Computed values

With r2SCAN meta-GGA, we obtain for LiOH [R3m] (-1.5% uniaxial strain along [0001]) an energy relative to the unstrained cell of 0.563 meV/atom and a uniaxial stress, positive in tension of -1.582 GPa.
Calculations on SnGeSe$_4$ [I-4] (-0.75% biaxial strain in the (001) plane) with PET-OMat-S+D3(BJ) (machine-learned potential) (remark: doubtful: it relaxed to a cell whose proportions differ from the given one's by over 8%) yield an energy relative to the unstrained cell of 0.142 meV/atom and a mean in-plane stress, positive in tension of -0.134 GPa.